Simulation summary

cubic Sn$_7$Si (space group P-43m), C$_\text{Si}$, 1 out of 4 by DFT (PBE) => N(E) within ~0.4 eV of E$_F$ 0.120 states/eV per atom
tetragonal AgCu$_3$Hf$_2$Sc$_2$ (space group I4mm) by LAK (remark: doubtful: it includes the strain energy of another functional's geometry) => formation energy per atom -0.04 eV per atom
(11-20)-oriented rhombohedral SnSi$_3$ surface (space group R3m), 6.1 Å thick hydrogen-passivated film by HSE06@PBE => valence band maximum below the vacuum level 5.19 eV
orthorhombic InSe (space group Pnnm), Cd$_\text{In}$, 1 out of 16 by DFT (PBEsol) => substitution energy E$_{sub}$ 0.68 eV
(100)-oriented tetragonal WGeSi surface (space group I4mm), 9.8 Å thick by DFT (PBEsol) => mean nearest-neighbour distance 2.591 Å, slab thickness between the outermost nuclei 8.340 Å, shortest interatomic distance 2.518 Å
(010)-oriented monoclinic Ga$_3$In$_3$Sb$_2$As$_4$ surface (space group Cm), 12.8 Å thick by DFT-LDA (remark: doubtful: it includes the strain energy of another functional's geometry) => surface energy 0.69 J/m²
(110)-oriented L21 SnMgNi$_2$ surface, 8.6 Å thick by DFT (PBEsol) => surface energy 1.16 J/m²
rhombohedral BiNbLi$_2$O$_6$ (space group R-3) by BLYP => m$_e$* 0.71 m_0
(010)-oriented monoclinic NbTi$_3$CN$_3$ surface (space group Cm), 6.0 Å thick by DFT (PBEsol) => surface energy 3.09 J/m²
(001)-oriented orthorhombic Al$_2$Ga surface (space group Immm), 4.3 Å thick by DFT (PBE) => vacuum work function 4.31 eV
TaAs2 (space group C2/m), (100) surface, 4.1 Å film by PET-OMat-S (machine-learned potential) => surface energy 0.89 J/m²
Sb4Se3Te3 (space group C2/m) by PET-OMAD-S (machine-learned potential) => bulk modulus 32 GPa
monoclinic Sn$_2$VS$_6$ (space group C2/m), 2D slab, 2 layers thick by PBE+D3(BJ) => maximum spin magnetic moment on a single atom 1.020 μB
(110)-oriented orthorhombic Si$_3$C$_2$Ge surface (space group C222$_1$), 13.6 Å thick by HSE06@PBE => electron affinity 3.94 eV
monoclinic SnHfGe$_2$Si$_4$O$_{16}$ (space group C2) by SevenNet-0 (machine-learned potential) => polycrystalline shear modulus in the Voigt-Reuss-Hill approximation 22.34 GPa, Young's modulus (Voigt–Reuss–Hill average) 43.02 GPa, maximum zone-centre vibrational frequency of the computational cell 1067 cm^-1, enthalpy of mixing ΔH$_{mix}$ from the C2 end members SnGeSi$_2$O$_8$ and HfGeSi$_2$O$_8$ 0.178 meV atom⁻¹
L12 NiAu3 (space group Pm-3m), (111) surface, 9.1 Å film by DFT (PBE) (remark: doubtful) => N(E) within ~0.2 eV of E$_F$ 0.709 states/eV per atom
Ti6InAlC2 (space group P4/mmm), neutral Ti vacancy (site 2 of 3), 30-atom cell, from the pure elements by SevenNet-0 (machine-learned potential) => formation energy E$_f$ 2.59 eV
(100)-oriented tetragonal IrLaSi$_3$ surface (space group I4mm), 6.4 Å thick by r2SCAN meta-GGA => vacuum work function 4.00 eV
orthorhombic ZnSn$_3$O$_4$ (space group Pmm2), 2D slab, 2 layers thick by r²SCAN+D3(BJ) => energy of cleavage 0.43 J/m²
corundum-type In2O3 (space group R-3c), (0001) surface, 7.3 Å film by r2SCAN meta-GGA => electron affinity 4.64 eV; vs measured: In2O3 (Ia-3): electron affinity 4.45 eV
(110)-oriented tetragonal SnGeTe$_2$ surface (space group P4/mmm), 12.2 Å thick by DFT (PBEsol) => theoretical band-gap energy 0.32 eV
(11-20)-oriented rhombohedral Al$_2$PAs surface (space group R3m), 9.9 Å thick by PET-OMAD-S (machine-learned potential) => surface energy 0.88 J/m²
ZrO2 (space group P42/nmc), Hf substituting for Zr, 1 in 8 by HSE06@PBE => theoretical maximum gap around the Fermi energy 6.117 eV, theoretical E$_{LUMO}$ − E$_{HOMO}$ 6.117 eV; vs measured: undoped ZrO2 (tetragonal, P42/nmc): band gap 5.8 eV
(11-20)-oriented wurtzite CdSe surface, 6.4 Å thick by PBE+D3(BJ) => electron affinity 3.98 eV; vs measured: CdSe (P63mc): electron affinity 4.95 eV (approximate value)